DFT results

At the r2SCAN molecular dynamics level, the recoil ejection of HfCl3 from the surface of initially bare amorphous HfO2, then with 5.0 HCl per nm² added (HfCl3 (bridging ligands included) given a 11.77 eV kick normal to and out of the surface, 3 Hf-O and 2 Cl-Hf bonds to the surface, Hf lying 2.27 Å below the top atom, 1.19 nm² lateral cell, 0 K, one MD run) (remark: may be off, as the trajectory didn't conserve energy well; a learned potential made the glass) shows a polar ejection angle θ of HfCl3(OH) at the moment of escape of 23 degrees, an in-plane COM kinetic energy of the outgoing HfCl3(OH) as it escapes the surface of 0.24 eV, a rotation-vibration kinetic energy of the HfCl3(OH) fragment as it breaks free of the surface of 1.19 eV, a slab KE as the HfCl3(OH) fragment clears the surface of 2.64 eV and a max atomic displacement (slab atoms, at the time of HfCl3(OH) escape) of 3.01 Å.
According to r²SCAN, an O atom (bonded to 1 In and 2 Ga; 2.82 Å from the defect) at interstitial H (charge -1; as a hydroxyl; nearest metals Ga at 2.5 Å, Ga at 2.5 Å, Ga at 2.5 Å, Ga at 2.6 Å and In at 2.8 Å) in In-Ga-O in the amorphous phase (In:Ga at. ratio 1:2) (remark: such values missed their lab check; a learned potential made the glass; metals trap two of the electrons, and in HSE06 such forms are almost never as stable as charge +1; includes a lasting rearrangement of the glass) has a NQCC C_Q for ¹⁷O of 2.71 MHz and an EFG asymmetry parameter η of 0.28.
At the HSE level, a nearest-neighbor Al_Si–Ti_Si pair in beta-silicon nitride (P63/m) (charge 0, spin 1/2, about C1 symmetry, nucleus: Si with 4 N at 1.73 to 1.74 Å, 3.34 Å from the atom with the most spin) (remark: the isotropic part lacks core polarization) shows a ²⁹Si isotropic hyperfine coupling constant of 5.30 MHz and an A_dip(²⁹Si) (A∥ = A_iso + 2A_dip) of -0.52 MHz.
At the r2SCAN-D4//ωB97X-D3(BJ) level, the reactant complex (RC) for the ligand-exchange reaction ReF6 + AlCl3 → ReClF5 + AlCl2F in the gas phase (2S+1 = 2) (remark: not checked against measurements; strong spin-orbit coupling is left out) shows an enthalpy change from the free reactants at 298 K of -45.8 kJ mol⁻¹.
According to LAK on r2SCAN geometries, a Ga atom (bonded to 4 O; to 5 O without the defect; 3.94 Å from the defect) at an O vacancy (charge +2; the missing O was bonded to 3 In and 1 Ga; nearest metals Ga at 2.3 Å, In at 2.6 Å, In at 2.6 Å, In at 2.6 Å and Zn at 2.7 Å) in amorphous multicomponent oxide with In, Ga and Zn cations in a mole ratio of 4:1:1 (remark: such values missed their lab check; a learned potential made the glass) has a quadrupole interaction constant C_Q of the ⁷¹Ga nucleus of 24.9 MHz.
At the HSE06 ΔSCF on r2SCAN+rVV10 geometries level, a surface Al atom (bonded to 3 N, and to C of the adsorbate; 1.6 Å below the adsorbate-free surface's top heavy atom) beside reacted ZnEt2 (split into C2H5Zn (on F) and C2H5 (on Al)) on (0001)-oriented AlN with three-quarters of a monolayer of fluorine atoms, referenced to the topmost aluminum layer (1.00 nm⁻² coverage) (remark: its lab check passed, but had no case like this; the slab has an unscreened polarization field; the slab's own field lowers the top's lines by roughly 0.55 eV against the substrate's; other products may be lower) shows an Al 2p3/2 BE shift from the substrate signal of -0.92 eV.
At the RPBE//r2SCAN+rVV10 level, the etch step *GaF + HF(g) → *GaF-F + H (on 1 P) (HF splitting its H-F bond; once the site has reacted with 1 HF) on bare GaP(110) (1.25 nm² cell) (remark: not checked against measurements) shows a forward activation barrier starting from the adsorbed reactant of 1.35 eV and a transition-state energy relative to the separated reactants of 0.83 eV.
According to r2SCAN on HSE06 geometries, a nearest-neighbor Mg_Al–Mg_Al pair in α-alumina (R-3c) (charge -1, spin 1/2, about C1 symmetry, nucleus: Mg with 6 O at 1.95 to 2.06 Å, part of the defect, 2.02 Å from the atom with the most spin) has a ²⁵Mg NQCC of 4.92 MHz and an integrated spin magnetization in the atom's Voronoi volume of -0.002 electrons.
According to HISS, Ge substituting for Hf near the a-HfO2/a-SiO2 interface (within a-HfO2, 0.1 Å beyond interface 2, first shell of 7 O) (remark: one site in one model; includes a wider rearrangement of the stack; involves a charge at which the stack's own anions bond to each other; the same calculation in HSE06 missed its lab check) has a defect level (+2/0) above EV of a-HfO2 of 1.41 eV.
According to r2SCAN + harmonic transition-state theory, an interfacial Ge dangling bond (Si₂Ge back-bonds) at SiO2 on unstrained Si0.5Ge0.5(001) (0.5 Å into the Si0.5Ge0.5 from interface 2, total charge 0, reaction: Ge-H + HF → Ge-F + H2) (remark: one path at one site in one model; the products have a lower arrangement; only H's modes are counted; no tunnelling; not checked against measurements) has a H/D KIE for the reverse step at 125 °C of 2.3 and a H/D KIE for the reverse step at 400 °C of 2.0.
According to r2SCAN on HSE06 geometries, vanadium (V, which isn't a vacancy) on Ga's site in beta-Ga2O3 (C2/m) (charge +1, spin 1/2, on the Ga site with 6 O at a mean 2.00 Å, about Cs symmetry, nucleus: Ga with 4 O at 1.82 to 1.87 Å, 3.32 Å from the atom with the most spin, mean of 2 alike) has a ⁶⁹Ga quadrupolar coupling constant CQ of 17.0 MHz and an integrated spin magnetization in the atom's Voronoi volume of 0.005 electrons.
According to r2SCAN+rVV10//rev-vdW-DF2, CH2OH on the hfac-covered Rh(111) surface (1.3 hfac nm⁻²) (1.57 nm² cell, hfac: hexafluoroacetylacetonate) (remark: the same calculation in rev-vdW-DF2 missed its lab check on clean surfaces; the slab's lower magnetic state isn't used) has a formation energy w.r.t. CH4(g) + H2O(g) + H2(g) of 0.52 eV.
At the r2SCAN+rVV10 level, the reaction O-SiHCl2* + O3 → O-SiCl2(OOOH)* (oxidant's insertion; following O-H* + SiHCl3 → O-SiHCl2* + HCl; the grafted Si is bonded to one O of the surface) on α-cristobalite SiO2(101) with single silanols (one OH per surface Si) at 4.9 per nm² (1.63 nm² slab cell) shows a TS distance between the Si and O atoms that become bonded of 3.46 Å, a TS distance between the H and O atoms that become bonded of 1.32 Å, a transition-state interatomic distance of the Si–H bond broken in the reaction of 1.65 Å and a lower bound on the imaginary frequency of the transition state of 841 1/cm.
According to rev-vdW-DF2, solid Mg(C11H25N2Si)2 (C11H25N2Si has SMILES CC(C)[N-][Si](C)(C)CN1CCCCC1) (molecular solid, space group: P21/c, formula units per primitive cell: 4) has an average length of the Mg–N bonds of 2.118 Å, a shortest H···H contact between neighboring molecules of 2.11 Å, a closest intermolecular C···H contact of 2.68 Å and a shortest C···C contact between neighboring molecules of 3.74 Å.
At the HSE level, the B_i defect in Ga3AlP4 (P-43m) (ordered phase of the alloy) (remark: a lower state may be missing; a further charge may be stable; this method missed its lab check) shows a minimum stable charge state of -1 e.
At the r2SCAN with HSE06 band edges level, Ce on Hf's site in HfZrO4 (P21) (an ordered alloy) (remark: such peaks were too low in GaN; not checked against measurements) shows a peak emission energy Eem for hole capture at charge -1 (if radiative) of 2.83 eV.
At the ωB97M-V/SMD//B3LYP-D4 level, aq. H2O2 oxidation of GeH2F-SiH3 (Ge-Si bond, SiGe cluster model) (1 M etchant, +3 explicit H2O, multi-step oxidation) (remark: this method missed its lab check) shows a ΔGRC relative to isolated reactants (T = 25 °C) of 21.8 kJ mol⁻¹, a ΔG(INT) vs. separated reactants (bond intact, 25 °C) of 74.1 kJ mol⁻¹, a Gibbs energy of the second transition state relative to the separated reactants (Ge-O forms, Ge-Si breaks and O-O breaks, 25 °C) of 108.6 kJ/mol and a Gibbs free energy of the product complex relative to the separated reactants at 25 °C of -427.7 kJ mol⁻¹.
According to r²SCAN, a Zn atom (neighbours O at 1.93, 1.98, 1.98 and 2.11 Å; nearest metal Zn at 3.15 Å; 4.17 Å from the defect) at interstitial H (charge 0; as H on metal; nearest metals Zn at 1.8 Å, In at 2.2 Å, In at 2.8 Å, In at 3.0 Å and Zn at 3.1 Å) in In-Zn-O in the amorphous phase (In:Zn at. ratio 5:1) (remark: a learned potential made the glass; the structure isn't a minimum in HSE06; this form is never the stable one in HSE06) has a local s spin magnetization inside the PAW sphere of -0.003 electrons, a p-projected spin density integrated over the atomic PAW sphere of 0.004 electrons and a d spin density integrated over the atom's PAW sphere of 0.023 electrons.
At the r²SCAN level, I bound to the C vacancy in tantalum carbide (Fm-3m) (I with 6 Ta and 12 C neighbors) shows a shortest iodine-tantalum distance of 2.59 Å, a shortest iodine-carbon distance of 3.16 Å and an I–vacancy distance (vacancy on the nearest ideal C site) of 0.00 Å.
According to r2SCAN+rVV10, the band of the bend of CH bonded to two C and Co (mixed with the C-C stretch of CH bonded to two C and Co; the highest in wavenumber of 6 such; 2 modes per cell) at the reacting site after the step CoCp(CO)2 → Co(C5H5)(CO)* + CO* on bare Ru(0001) (1.0 nm² cell) (remark: not checked against measurements; the product may have lower forms) has an absolute IR intensity A per cell (E-field perpendicular to the surface) of 0.2 km/mol.
According to PBEsol on r2SCAN+rVV10 geometries, a ferroelectric o-phase (Pca21) Hf0.5Zr0.5O2 (111) layer between two grounded Ru (0001) contacts (6 cation planes thick, ordered alloy, hcp Ru strained to fit the film, abrupt single-domain model, polarization counted from cubic fluorite, with Zn in place of all the outermost cations and 1 O removed for each outermost cation at its top interface, at the bottom electrode) (remark: the same calculation in r2SCAN+rVV10 missed its lab check; includes any change in the interface's bonding) has an n-type SBH difference between polarization states (away from minus toward the electrode) of -0.10 eV.
According to PBEsol on r2SCAN+rVV10 geometries, a ferroelectric o-phase (Pca21) HfO2 (001) layer between two grounded W (110) contacts (N = 8 cation planes, bcc W electrodes strained to the film lattice, abrupt monodomain model, P from the cubic (Fm-3m) fluorite reference, top interface modified by −1/2 O and +1/2 N per outermost cation, P toward the top interface) (remark: not checked against measurements) has a top-interface n-type SBH change from its stoichiometric value of -0.88 eV.
According to PBEsol at r2SCAN's lattice, a nearest-neighbor Mg_Si–F_i pair in 4H-silicon carbide (4H polytype, charge +1, C1 but nearly Cs symmetry, local vibrational mode: the 3rd highest of 5, mostly of atoms other than the defect's F and Mg, in a phonon gap) (remark: its lab check passed, but had no case like this; the ground state's spin is unsure) has an ω_harm of 656 1/cm.
At the ωB97M-V//ωB97X-D3(BJ) level, gaseous Zr(OMe)4(OMe2) (name: (dimethyl ether)tetramethoxozirconium) shows an O 2p contribution to the hole orbital after ionisation without geometry relaxation of 79 %, a H 1s contribution to the hole orbital after ionisation without geometry relaxation of 14 %, a C 2p contribution to the hole orbital after ionisation without geometry relaxation of 5 % and a r_rms of the orbital vacated on vertical ionisation of 2.3 Å.